DFT results

According to rev-vdW-DF2, ReMoS<sub>2</sub>TeSe (Pm, monoclinic) (1 + 1 superlattice) has an enthalpy of formation of -0.43 eV per atom.

According to DFT-PBEsol, intermetallic TiVCo<sub>4</sub>Sn<sub>2</sub> (P4/nmm, tetragonal) (2 + 2 superlattice) has a maximum atom-resolved spin moment of 1.027 Bohr magnetons.

At the PET-MAD-S 1.6+D3(BJ) (machine-learned potential) level, Al<sub>2</sub>AsPS<sub>4</sub>Se<sub>4</sub> (P-4, tetragonal) (2 + 2 superlattice) shows a volume of 26.3 Å3/atom.

According to DFT (LDA), MoTeSe (P6<sub>3</sub>mc, hexagonal) has a reciprocal of the direction-averaged inverse hole effective mass of 1.141 m0.

At the DFT (LDA) level, a 2D sheet of GeSb<sub>2</sub>S<sub>4</sub> (two layers, parallel, S over Sb) (remark: doubtful) shows a work function Φ of 4.87 eV.

At the DFT-PBEsol level, cubic perovskite RbMgF<sub>3</sub> (remark: doubtful) shows a reciprocal of the direction-averaged inverse hole effective mass of 2.598 m0.

According to DFT-PBE, BiCd<sub>4</sub>AsCl<sub>2</sub> (P3m1, trigonal) (1 + 1 superlattice) has a ρ<sub>calc</sub> of 4.996 g/cm^3, a mean nearest-neighbour (NN) spacing of 2.742 Å, a lattice parameter along the a axis of 4.665 Å, a unit cell dimension c of 14.19 Å, an avg. distance from As to its 4 NNs of 2.663 Å and an avg. distance from Bi to its 4 NNs of 2.797 Å.

At the DFT-PBEsol level, NbVO4 (Pmn21) (2 + 2 superlattice) shows an enthalpy of formation of -2.60 eV per atom.

According to DFT (r2SCAN), intermetallic FeCoPt (I4mm, tetragonal) has a total magnetic moment per atom of 1.71 Bohr magnetons per atom.

According to WC, SnGeSi2O8 (Pm) (1 + 1 superlattice) has a reciprocal of the direction-averaged inverse hole effective mass of 1.407 m0.

According to DFT (LDA), a 2D sheet of vanadium sulfide VS<sub>2</sub> (two layers, turned 180°, S over S) has a total magnetic moment per atom of 0.12 Bohr magnetons per atom.

According to DFT (LDA), a 2D sheet of tungsten sulfide WS<sub>2</sub> (two layers, parallel, S over W) (remark: doubtful) has a CBM depth below vacuum of 4.16 eV.